Simulation summary

Crystal  Space group  Case  Method  Lowest optical-branch frequency at the BZ center (negative for an imaginary mode) [cm⁻¹]
tetragonal Sc2CoAl8  P4/mmm, tetragonal  -  MACE-MPA-0 (machine-learned potential)  131.1
orthorhombic Sr2CuS3  Immm, orthorhombic  keeping the Ba2CuS3 lattice  HSE06  64.66
monoclinic BiSbAlS4Br  Cm, monoclinic  -  rVV10  48.91
trigonal InGa4AlSb6  P3m1, trigonal  under uniaxial strain of -3% in the [11-20] direction  MACE-MPA-0 (machine-learned potential)  26.18
tetragonal MgHg2ZnSe4  P-42m, tetragonal  -  PBEsol  18.80
rhombohedral Cd2Hg3S5  R3m, rhombohedral  -  r2SCAN  18.81
cubic MgHf3As4  Pm-3m, cubic  -  r2SCAN  55.42
hexagonal InSbO2  P6_3/mmc, hexagonal  -  r2SCAN  41.57